At the PBEsol level, ordered ZnSn₀.₇₅Ge₀.₂₅N₂ (P1, No. 1) (at 5 GPa) shows a minimum optical phonon frequency ω_min at the Γ point (imaginary modes negative) of 98.55 cm^-1. At the vdW-DF-cx level, CdI2-type SiS2 (P-3m1) shows a minimum optical phonon frequency ω_min at the Γ point (imaginary modes negative) of 231.7 cm^-1. According to PET-MAD-S 1.6+D3(BJ) (machine-learned potential), Ga₃AlBP₅ (R3m, No. 160) (-2.25% uniaxial strain along [11-20]) has a minimum optical phonon frequency ω_min at the Γ point (imaginary modes negative) of 64.64 cm^-1. According to rVV10, Hf₂TiSe₃Te₃ (P3m1, No. 156) (+4.5% uniaxial strain along [11-20], other dimensions held) has a minimum optical phonon frequency ω_min at the Γ point (imaginary modes negative) of 15.58 cm^-1.